DFT results

* YPbPS (space group P4/mmm), -4.5% equibiaxial strain in (001): MACE-MPA-0 (machine-learned potential) energy relative to the unstrained cell 64.50 meV/atom, mean in-plane stress, positive in tension -10.29 GPa